Simulation summary

Crystal; System; Functional; Remark; Stable defect charge at EF − EV = 0, with EV that of GaAs [e]; Equilibrium charge state with EF at the conduction band edge of GaAs [e]
an As vacancy near the interface of Al2O3 on As-terminated GaAs(001); 0.7 Å into the GaAs from interface 1, the upper As-terminated (001) face of GaAs against Al2O3; TASK; "one site in one model; shallow levels aren't counted; includes a wider rearrangement of the stack; the defect moves or rebonds away from this site; the carrier is trapped on other atoms nearby"; 0.00; -2